Simulation summary

Q: What does BEEF-vdW give for the (10-11) surface of Mg3Ni2In2 [R-3m] (11.5 Å film) (remark: doubtful: it includes the strain energy of another functional's geometry)?
A: The γ_surf is 0.88 J/m2.